First-principles data

Within r²SCAN on HSE06 geometries, Hf-site Sc adjacent to Hf-site Ti (Sc_{Hf}–Ti_{Hf}) in HfO2 (Pca2_1) (charge 0, spin 1/2, about C1 symmetry, nucleus: O with 1 Ti at 2.03 Å, 1 Hf at 2.30 Å and 1 Sc at 2.38 Å, with the most spin) (remark: a lower, rearranged state exists; the electron may be partly the host's own; in a test radical the isotropic part was over 25% off the all-electron value) is found to have an isotropic ¹⁷O hyperfine coupling a of -91.9 MHz and an axial ¹⁷O hyperfine coupling b (A∥ = a + 2b) of -113 MHz.